According to RPBE, Ir self-diffusion along the Σ5 (001) twist grain boundary in fcc Ir (remark: the same calculation in r2SCAN missed its lab check; may depend on the cell's width) has an E^f_SIA (Ir) of 2.41 eV.
According to PBEsol ΔSCF on r2SCAN+rVV10 geometries, an F atom (bonded to C; one of 3 alike) of intact adsorbed CF3COOH on Mo(110) surface with a 1/2 ML (2×1) oxygen overlayer in threefold sites (coverage 0.89 per nm²) (remark: its lab check passed, but had no case like this; at best metastable, as a reacted form is lower) has a F 1s core-level binding energy (CLBE, Fermi-level reference, aligned to one measured peak) of 688.15 eV.